the W adatom on Si-terminated C11b WSi2(112), top atoms shifted to the lowest form found in the cut's own cell / PBEsol + transition-state theory with r²SCAN vibrations (remark: the same calculation in r2SCAN missed its lab check on pure metals' adatoms; its lowest form is W on Si's site plus Si adatom; a lower path may exist; may depend on the cell's size; this form of the face wouldn't be stable in equilibrium; may not be converged with the cell's size) / log10 of the surface-layer thickness–diffusivity product for mass transport (δD, cm^3 s^-1), 100 °C, along [11-1], at exact stoichiometry: -61.2 / log10 of the surface-layer thickness–diffusivity product for mass transport (δD, cm^3 s^-1), 300 °C, along [11-1], at exact stoichiometry: -42.4 / log10 of the surface-layer thickness–diffusivity product for mass transport (δD, cm^3 s^-1), 400 °C, along [11-1], at exact stoichiometry: -37.2